Calculated properties

At the r²SCAN level, KCdI3 (space group Pm-3m) (at 4 GPa) shows a calculated min. direct gap of 0.929 eV.
According to LDA, PbGe (space group No. 156) (at the lattice parameters of SnGe) has an electronic density of states near the Fermi level (within about 0.2 eV) of 0.314 states/eV per atom.